First-principles data

ScZn2SbO6 (R3), neutral Zn vacancy (site 2 of 2), 40-atom cell by r2SCAN meta-GGA → total magnetization of the cell 2 μB, highest spin moment of any atom 0.198 μB
lutetium scandium hafnium oxide LuScHfO5 (Cmc21), vanadium at the Hf position, 1 in 4 by r²SCAN+rVV10 → total magnetization of the cell 1 μB, highest spin moment of any atom 0.819 μB
manganese boride Mn3B2 (P4/mbm), neutral B vacancy, 40-atom cell by HSE06 hybrid DFT (remark: doubtful) → total magnetization of the cell 69.67 μB
silver iridium fluoride Ag2IrF6 (P-31m), neutral F vacancy, 27-atom cell by HSE06 hybrid DFT → total magnetization of the cell 2 μB, highest spin moment of any atom 0.776 μB
KFeTi2O6 (C2/c), N substituting for O (site 3 of 3), 1 in 24 by DFT (PBEsol) (remark: not the ground state) → total magnetization of the cell 19 μB, highest spin moment of any atom 3.579 μB
NiC2N2S2 (C2/m), Ga substituting for Ni, 1 in 4 by DFT-LDA → total magnetization of the cell 5.002 μB, highest spin moment of any atom 1.128 μB
Al7P3As4 (R3m), neutral Al vacancy (site 1 of 7), 56-atom cell by DFT (PBEsol) (remark: doubtful: the moment doesn't fit the electron count, so bands are partly filled on this k-mesh) → total magnetization of the cell 1.202 μB, highest spin moment of any atom 0.299 μB
Ru-Rh-Co-Al compound Ru2Rh3CoAl6 (I4/mmm), neutral Ru-on-Al antisite (next to 2 Co, 4 Rh and 2 Ru), 24-atom cell by DFT (PBEsol) (remark: doubtful) → total magnetization of the cell 2.471 μB